DFT results

* interstitial F atom beneath the Mo(111) surface, weakest-bound of 5 F_ads per cell (9.7 nm⁻²) taken to its lowest-energy F_sub site ≤ 2.15 Å deep, the rest remaining F_ads: RPBE on rescaled rev-vdW-DF2 geometries (remark: the same calculation in rev-vdW-DF2 missed its lab check on pure metals; metastable, as a structure with another adatom moved lies lower) E_rel with respect to F_ads 4.88 eV